Within r²SCAN shifted to the HSE06 gap+SOC, La3MgAlTe7 (P63) is found to have a long-wavelength index of refraction of 2.98, a high-frequency dielectric constant ε∞ of 8.86, a refractive index at a wavelength of 589 nm of 3.53, a birefringence in the long-wavelength limit of 0.008, a birefringence (λ = 589 nm) of 0.014 and an energy at which direct absorption first reaches 1 per micrometre of 2.17 eV.
orthorhombic La3VO6 (Cmc21) was studied in r²SCAN+U shifted to the HSE06 gap, where its long-wavelength index of refraction equals 2.00, its high-frequency dielectric constant ε∞ equals 3.99, its refractive index at a wavelength of 589 nm equals 2.05, its birefringence in the long-wavelength limit equals 0.033, its birefringence (λ = 589 nm) equals 0.040 and its energy at which direct absorption first reaches 1 per micrometre equals 2.85 eV.